Task: estimate the HSE06 result for C10H14N2O6S2 (space group P21/c).
Answer: calculated Eg^dir 3.74 eV and calculated band gap with SOC 3.74 eV

Task: estimate the HSE06 result for C14H12Br2O6Zn (space group C2/c, no. 15).
Answer: calculated Eg^dir 4.42 eV and calculated band gap with SOC 4.41 eV

Task: estimate the HSE06 result for BaPt2S4 (space group P2_1/m, no. 11).
Answer: calculated Eg^dir 2.31 eV, calculated band gap with SOC 2.13 eV and calculated Eg^dir (with SOC) 2.27 eV

Q: What does HSE06 give for CsK2Cd2Cl7 (space group I4/mmm, no. 139)?
A: The calculated Eg^dir is 4.34 eV and the calculated band gap with SOC is 3.93 eV.

Q: What does r2SCAN give for Y3Ga5SiO14 (space group P3, no. 143)?
A: The calculated Eg^dir is 4.42 eV.

Q: What does HSE06 give for Pb4SnF10 (space group R-3m)?
A: The calculated Eg^dir is 4.66 eV, the calculated band gap with SOC is 4.20 eV and the calculated Eg^dir (with SOC) is 4.34 eV.

Task: estimate the HSE06 result for BiScO3 (space group Pcca, no. 54).
Answer: calculated Eg^dir 3.43 eV, calculated band gap with SOC 3.22 eV and calculated Eg^dir (with SOC) 3.22 eV

Q: What does HSE06 give for NaLiMn2F6 (space group R3, no. 146)?
A: The calculated Eg^dir is 5.36 eV.

Task: estimate the HSE06 result for ScTaCo2Bi2 (space group Pmn2_1, no. 31).
Answer: calculated Eg^dir 1.08 eV, calculated band gap with SOC 1.01 eV and calculated Eg^dir (with SOC) 1.06 eV

Task: estimate the r²SCAN+rVV10 result for NaUCl4 (space group C2/m, no. 12).
Answer: calculated Eg^dir 0.97 eV and calculated band gap with SOC 0.75 eV

Q: What does HSE06 give for FrAuH3 (space group I4/mmm)?
A: The calculated Eg^dir is 4.00 eV, the calculated band gap with SOC is 3.70 eV and the calculated Eg^dir (with SOC) is 3.91 eV.

Task: estimate the HSE06 result for C4H8N6 (space group P21/c).
Answer: calculated Eg^dir 4.36 eV and calculated band gap with SOC 4.30 eV

Task: estimate the HSE06 result for TlBaClF4 (space group C2/m, no. 12).
Answer: calculated Eg^dir 4.50 eV, calculated band gap with SOC 4.51 eV and calculated Eg^dir (with SOC) 4.51 eV

Task: estimate the HSE06 result for Li3NdHo2Te6 (space group C2/m) (remark: 4f levels left out).
Answer: calculated Eg^dir 2.17 eV, calculated band gap with SOC 1.19 eV and calculated Eg^dir (with SOC) 2.06 eV

Q: What does HSE06 give for TlAuI6 (space group P-1)?
A: The calculated Eg^dir is 1.40 eV, the calculated band gap with SOC is 1.10 eV and the calculated Eg^dir (with SOC) is 1.30 eV.

Q: What does r²SCAN+rVV10 give for KHgI3 (space group Pna2_1, no. 33)?
A: The calculated Eg^dir is 2.29 eV and the calculated band gap with SOC is 2.04 eV.

Q: What does HSE06 give for BaSi2O2N2 (space group Pbcn, no. 60)?
A: The calculated Eg^dir is 4.44 eV and the calculated band gap with SOC is 4.44 eV.
In experiments on BaSi2O2N2 (phase not stated), the band gap is 6.6 eV.

Task: estimate the HSE06 result for Cs2TcBr4Cl2 (space group C2/m, no. 12).
Answer: calculated Eg^dir 2.91 eV

Q: What does HSE06 give for C10H18N2O2 (space group P-1, no. 2)?
A: The calculated Eg^dir is 5.74 eV and the calculated band gap with SOC is 5.74 eV.

Task: estimate the HSE06 result for Cs5TlBr6 (space group C2/m, no. 12).
Answer: calculated Eg^dir 5.22 eV, calculated band gap with SOC 4.81 eV and calculated Eg^dir (with SOC) 4.81 eV

Task: estimate the HSE06 result for KCaPS4 (space group P2_1/m, no. 11).
Answer: calculated Eg^dir 3.81 eV and calculated band gap with SOC 3.73 eV

Task: estimate the GW (G0W0@r²SCAN) result for BiTe2 (space group C2/m, no. 12).
Answer: calculated Eg^dir 0.77 eV, Z_VBM 0.75 and renormalisation factor Z at the conduction-band minimum 0.76

Q: What does r²SCAN+U give for Na2BaWF8 (space group P-1, no. 2)?
A: The calculated Eg^dir is 2.57 eV and the calculated band gap with SOC is 2.51 eV.

Q: What does r²SCAN+rVV10 give for CsCaScBr6 (space group P312)?
A: The calculated Eg^dir is 3.92 eV.

Q: What does HSE06 give for NaSm2US6 (space group R3, no. 146) (remark: 4f levels left out)?
A: The calculated Eg^dir is 2.86 eV.

Q: What does HSE06 give for C5H5AgN2O2 (space group P2_1/c, no. 14)?
A: The calculated Eg^dir is 5.26 eV and the calculated band gap with SOC is 5.04 eV.

Q: What does HSE06 give for IF7 (space group Aea2, no. 41)?
A: The calculated Eg^dir is 4.33 eV, the calculated band gap with SOC is 4.25 eV and the calculated Eg^dir (with SOC) is 4.34 eV.

Task: estimate the r²SCAN+rVV10 result for Mg(ClO4)2·2H2O (space group C2/m).
Answer: calculated Eg^dir 6.49 eV

Q: What does HSE06 give for Fe2P-type BaI2?
A: The calculated Eg^dir is 3.88 eV, the calculated band gap with SOC is 3.50 eV and the calculated Eg^dir (with SOC) is 3.50 eV.

Task: estimate the HSE06 result for Ti2Se3 (space group C2/m, no. 12).
Answer: calculated Eg^dir 0.59 eV

Q: What does HSE06 give for CaMgAsCl (space group R-3m, no. 166)?
A: The calculated Eg^dir is 3.28 eV and the calculated band gap with SOC is 2.55 eV.

Task: estimate the HSE06 result for Cs2NiAs2 (space group Cmcm, no. 63).
Answer: calculated Eg^dir 1.76 eV and calculated band gap with SOC 1.54 eV